LAK on r²SCAN geometries run on low-density non-crystalline InGaZnO4 (mass density 4.75 g/cm³), Zn atom (neighbours O at 1.91, 1.92 and 2.08 Å; nearest metal Ga at 2.82 Å; 1.88 Å from the defect) at an O vacancy (charge +1; the missing O was bonded to 1 In, 1 Ga and 1 Zn; nearest metals In at 1.7 Å, Zn at 1.9 Å, Ga at 2.7 Å, Zn at 2.9 Å and Zn at 3.6 Å) (remark: a learned potential made the glass; this form is never the stable one in HSE06) finished: spin-up minus spin-down s-electron count in the atomic PAW sphere = 0.051 electrons, α minus β p-electron population in the atom's PAW sphere = 0.050 electrons, d-projected spin population within the atomic PAW sphere = 0.006 electrons